First-principles data

[r2SCAN] Ba2LaNbO6 (C2/m), +3% shear strain between [010] and [100] (remark: doubtful): harmonic average of the effective mass of holes over crystal directions = 1.952 m_0
[SCAN] monoclinic ZnSnMg2O4 (P2/m) (remark: doubtful): harmonic average of the effective mass of holes over crystal directions = 0.848 m_0